[LAK on r²SCAN geometries] amorphous InGaZnO4 (cooled at 3 K/ps), Zn atom (bonded to 4 O; 2.80 Å from the defect) at an O vacancy holding two H (charge +2; as one H on metal and a hydroxyl; the missing O was bonded to 2 In and 1 Ga; nearest metals Ga at 1.9 Å, In at 2.0 Å, In at 2.3 Å, Ga at 3.3 Å and Zn at 3.6 Å) (remark: such values missed their lab check; a learned potential made the glass): ⁶⁷Zn quadrupolar coupling constant C_Q = 25.6 MHz